Formula & Symmetry & Case & Method & Mean distance to the closest neighbouring atom [Å] & Separation of the film's two opposite outermost atomic planes [Å] & Shortest nearest-neighbor distance [Å] \\
\hline
AuCs$_5$As$_2$ (11-20) & R-3m & slab thickness = 12.3 Å & HSE06 & 3.184 & 10.57 & 2.505 \\